First-principles data

[DFT (r2SCAN)] Ba3HgAl2O5Te [P2_13]: density = 5.91 g/cm³, cohesive energy = 5.18 eV/atom
[DFT (r2SCAN)] RaNd2BeO5 [I4/mcm]: density = 8.06 g/cm³, energy above competing phases = 31 meV/atom